Calculated properties

Q: What does r²SCAN give for NaRuSb in P4/nmm, tetragonal (nonmagnetic calculation)?
A: The E_form is -0.32 eV per atom.

Task: estimate the HSE result for K2Ni3Se4 in Fddd.
Answer: calculated electronic band gap 1.66 eV

Q: What does r2SCAN+rVV10 give for TlC4Cl in P1?
A: The shear elastic modulus is 43 GPa and the Young's modulus of elasticity is 106 GPa.

Task: estimate the r²SCAN result for AgCuF6K2 in P4/mbm, tetragonal.
Answer: density 4.05 g/cm³, energy relative to competing phases 26 meV per atom, cohesive energy 3.59 eV per atom and density of states at the Fermi level 0.23 per eV per atom

Q: What does r2SCAN+D3 give for Na2(OH)2·H2O in Cm, monoclinic?
A: The density is 2.13 g/cm³.

Q: What does HSE06+D3 give for CrCs2P2 in P-1, triclinic?
A: The density is 4.05 g/cm³.

Q: What does r2SCAN+U give for CdMnV2O6 in Amm2?
A: The net magnetic moment μ is 0.70 Bohr magnetons per atom.

Q: What does r2SCAN+rVV10 give for CuF4V in I41md, tetragonal?
A: The largest atomic magnetic moment is 1.87 Bohr magnetons, the magnetic polarization J is 0.33 T and the abs(P(E_F)) is 100 %.

Task: estimate the HSE result for Ca6HfO8 in Fm-3m, cubic.
Answer: calculated smallest direct gap 5.85 eV, density 4.19 g/cm³ and energy relative to competing phases 3 meV per atom

Task: estimate the r2SCAN+U result for CrCsFeO4 in Pna21, orthorhombic.
Answer: calculated smallest direct gap 1.00 eV

Task: estimate the r²SCAN result for SrIr4B4 in I4/m.
Answer: volume per atom 13.2 Å^3/atom

Q: What does r²SCAN give for BaPd2Si2 in I4/mmm, tetragonal?
A: The volume per atom is 21.7 Å^3/atom.

Task: estimate the r2SCAN+rVV10 result for NiAs2O6 in P-31m.
Answer: net magnetic moment μ 0.00 Bohr magnetons per atom

Q: What does r2SCAN+rVV10 give for Bi2ClS in R-3m, rhombohedral?
A: The volume per atom is 30.5 Å^3/atom.

Task: estimate the r2SCAN+U+rVV10 result for Cl3CoCs in P63/mmc, hexagonal.
Answer: calculated electronic band gap 3.01 eV

Task: estimate the r²SCAN result for ordered K0.5Li0.5F in P41212, tetragonal.
Answer: density 2.45 g/cm³ and cohesive energy 4.04 eV per atom

Task: estimate the GGA-PBE result for Sb4Te2U3 in Immm, orthorhombic.
Answer: volume per atom 29.5 Å^3/atom

Q: What does r2SCAN+rVV10 give for BiS2TeY in P3m1, trigonal?
A: The E_form is -1.32 eV per atom.

Q: What does GGA-PBE give for CsCl-type OSr?
A: The density is 5.59 g/cm³, the energy relative to competing phases is 413 meV per atom and the cohesive energy is 4.67 eV per atom.
When OSr (Fm-3m) is measured, the cohesive energy is 1002 kJ/mol (heats of formation). When OSr (rock-salt, Fm-3m) is measured, the density is 5.1 g/cm³.

Task: estimate the r²SCAN result for FLi7N2 in R3m, rhombohedral.
Answer: calculated electronic band gap 1.79 eV

Task: estimate the r²SCAN result for AsNiSc in P63mc, hexagonal (nonmagnetic calculation).
Answer: volume per atom 15.4 Å^3/atom

Q: What does r²SCAN give for TaNb2ReOs2 in P-3m1?
A: The net magnetic moment μ is 0.00 Bohr magnetons per atom.

Task: estimate the r2SCANh result for AsLiMo2O9 in Pmmn, orthorhombic.
Answer: E_form -1.90 eV per atom

Task: estimate the r²SCAN result for N3NbSr3 in Cmcm, orthorhombic.
Answer: density 4.69 g/cm³, energy relative to competing phases 45 meV per atom and cohesive energy 4.80 eV per atom